| compound | symmetry | case | method | remark | result |
|---|---|---|---|---|---|
| S2 Te1 | P-3m1 | under biaxial strain of +3% in the (0001) plane, other dimensions fixed | r²SCAN+D3(BJ) | - | average nearest-neighbor distance 2.707 angstrom; shortest bond length from Te to its first coordination sphere 2.707 angstrom; largest Te–ligand distance in the first coordination shell 2.707 angstrom |
| Na2LiRhCl6 | R3 | +0.8% uniaxial strain along [0001] | r²SCAN | without LO-TO splitting | maximum zone-center phonon frequency (no LO-TO splitting) 323 cm-1 |